Simulation summary

Formula & Space group & Case & Functional & Remark & Highest Γ-point phonon frequency [cm^-1] \\
\hline
Ta2Nb2Pt & Cm & +1.2% uniaxial strain along [010] & GGA-PBEsol & without LO-TO splitting & 239 \\
MgZnGaAl2 & I4mm & - & GGA-PBEsol & without LO-TO splitting & 316 \\
Pb3Ge2Sn & P3m1 & - & r2SCAN meta-GGA & without LO-TO splitting & 226 \\
ordered In0.5Ga0.25Al0.25P & Cm & -2.4% biaxial strain in the (100) plane & r2SCAN meta-GGA & without LO-TO splitting & 435 \\
CeCuGe & P63/mmc & - & r2SCAN meta-GGA & without LO-TO splitting & 216 \\
Ti6HfNb2In3 & Cmmm & -1.2% biaxial strain in the (001) plane & r2SCAN meta-GGA & without LO-TO splitting & 249 \\
NiAl4Ge & P4/mmm & - & HSE06 hybrid DFT & without LO-TO splitting & 366 \\
HgTl2PbBr4 & C2/m & -2.25% biaxial strain in the (010) plane & GGA-PBEsol & without LO-TO splitting & 133 \\
ordered TaAs0.5P0.5 & R3m & - & MACE-MPA-0 (machine-learned potential) & without LO-TO splitting & 351 \\
Hf2WIn & P4/mmm & - & HISS & without LO-TO splitting & 182 \\
ordered AlAs0.25Sb0.75 & P-4m2 & - & GGA-PBEsol & without LO-TO splitting & 345 \\
ordered ScSe0.5Te0.5 & R-3m & - & PET-OMat-S (machine-learned potential) & without LO-TO splitting & 238 \\
LuBr2Cl & P1 & on the lattice of InBr2Cl & rVV10 & without LO-TO splitting & 244 \\
Cs2YbCl4 & I4/mmm & - & HSE06 hybrid DFT & without LO-TO splitting & 228 \\
ZnIn2GeO6 & P-3m1 & on the lattice of ZnGa2GeO6 & r2SCAN+D3(BJ) & without LO-TO splitting & 759 \\
MnAlSi & I4mm & - & DFT-LDA & without LO-TO splitting & 510 \\
Ga4NP3 & P3m1 & - & GGA-PBEsol & without LO-TO splitting & 578 \\
Ba3Sc2Cu2O5S2 & I4/mmm & -2.25% uniaxial strain along [001], other dimensions held & GGA-PBEsol & without LO-TO splitting & 727 \\
NiAgIn4 & P4/mmm & at 3 GPa & r2SCAN meta-GGA & without LO-TO splitting & 202 \\
AuRhS2 & R-3m & - & SevenNet-l3i5 (machine-learned potential) & without LO-TO splitting & 442 \\
Ca2V2O7 (calcium pyrovanadate) & P-1 & +2% biaxial strain in the (001) plane & r2SCAN meta-GGA & without LO-TO splitting & 931 \\
CaAuZn3 & I4mm & - & HSE06 hybrid DFT & without LO-TO splitting & 184 \\
RbBaAs & P63/mmc & - & optPBE-vdW & without LO-TO splitting & 116 \\
Ti2GaGe3 & Amm2 & +2.4% biaxial strain in the (001) plane, other dimensions held & r2SCAN meta-GGA & without LO-TO splitting & 268 \\